Computed values

compound	case	functional	remark	thermochemical threshold energy at 0 K [eV]
gas-phase dissociative electron attachment e⁻ + WCp(CO) → W(CO) + Cp⁻	-	CCSD(T)//ωB97X-D3(BJ)	not checked against measurements; a ground state's spin is unsure	2.81
electron-induced dipolar dissociation of gaseous SnCl4(PH3) into Cl⁻ and SnCl3(PH3)⁺	-	CCSD(T)//ωB97X-D3(BJ)	not checked against measurements	6.84
gas-phase dissociative electron attachment e⁻ + RhCp(CO)(NCMe) → Rh(CO)(NCMe)⁻ (rearranged) + Cp	NCMe: acetonitrile	ωB97M-V//ωB97X-D3(BJ)	not checked against measurements	1.53
dissociative ionization of gaseous VF5 into VF4 + F⁺ + 2 e⁻ by electron impact	-	CCSD(T)//ωB97X-D3(BJ)	not checked against measurements; some of this molecule's thresholds have a large triples correction; a structure keeps a stray imaginary mode	20.03
gas-phase dissociative ionization e⁻ + PMe2(OSiMe3) → PMe(OSiMe3)⁺ + CH3 + 2 e⁻	-	CCSD(T)//ωB97X-D3(BJ)	not checked against measurements	9.90
gas-phase dissociative ionization e⁻ + GaCl3(NCMe) → GaCl3 + MeCN⁺ + 2 e⁻	NCMe: acetonitrile	CCSD(T)//ωB97X-D3(BJ)	not checked against measurements	13.07
the gas-phase ion-pair formation e⁻ + Ge(OH)(OtBu) → Ge(OtBu)⁺ + OH⁻ + e⁻	-	CCSD(T)//ωB97X-D3(BJ)	not checked against measurements	8.93
gas-phase dissociative ionization e⁻ + Y(OEt)3 → Y(OEt)2⁺ + OEt + 2 e⁻	-	B2GP-PLYP-D3(BJ)//ωB97X-D3(BJ)	not checked against measurements; a structure keeps a stray imaginary mode	10.11
gas-phase dissociative electron attachment e⁻ + MgCl(NEtMe) → Mg(NEtMe) + Cl⁻	-	PBE0-D3(BJ)//ωB97X-D3(BJ)	not checked against measurements	1.23
gas-phase ion-pair formation e⁻ + ScH(OiPr)2 → ScH(OiPr)⁺ + OiPr⁻ + e⁻	-	PBE0-D3(BJ)//ωB97X-D3(BJ)	not checked against measurements	9.26
the gas-phase dissociative ionization e⁻ + Cu(OH)(iPr-amd) → Cu(iPr-amd) + OH⁺ + 2 e⁻	iPr-amd: N,N'-diisopropylacetamidinato	B2GP-PLYP-D3(BJ)//ωB97X-D3(BJ)	not checked against measurements; the double hybrid and the other functionals disagree	15.54
electron-impact dissociative ionization of gaseous Nb(tBu)Cl4 to NbCl4⁺ and neutral tBu, with 2 electrons leaving	-	B2GP-PLYP-D3(BJ)//ωB97X-D3(BJ)	not checked against measurements	9.02
the gas-phase ion-pair formation e⁻ + SnH3(NEt2) → SnH2(NEt2)⁺ + H⁻ + e⁻	-	CCSD(T)//ωB97X-D3(BJ)	not checked against measurements	8.74
the gas-phase dissociative ionization e⁻ + Ti(NH2)2(NMe2)2 → Ti(NH2)2(NMe2) + NMe2⁺ (rearranged) + 2 e⁻	-	r²SCAN-D4//ωB97X-D3(BJ)	not checked against measurements	9.20
fragmentation of the vapor-phase tetrahydrofuran complex BCl3(C4H8O) on electron capture into Cl⁻ and BCl2(C4H8O)	thf: tetrahydrofuran	CCSD(T)//ωB97X-D3(BJ)	not checked against measurements	1.48
the gas-phase dissociative electron attachment e⁻ + Ge(OH)(iPr-amd) → Ge(iPr-amd)⁻ (rearranged) + OH	iPr-amd: N,N'-diisopropylacetamidinato	B2GP-PLYP-D3(BJ)//ωB97X-D3(BJ)	not checked against measurements	4.01